Compound & Symmetry & Theory & Remark & Formation energy [eV per atom] \\
\hline
K$_{2}$SnNbO$_{6}$ & Fm$\bar{3}$m, cubic & HSE06 hybrid DFT & doubtful: it includes the strain energy of another functional's geometry & -1.94 \\
AgRhS$_{2}$ & R$\bar{3}$m, rhombohedral & optB88-vdW & - & -0.57 \\